- Tl₃AsSeS₂ (space group Cm): PW91 (remark: doubtful: it includes the strain energy of another functional's geometry) energy of mixing from Tl3AsSe3 and Tl3AsS3 in the R3m structure 0.627 meV/atom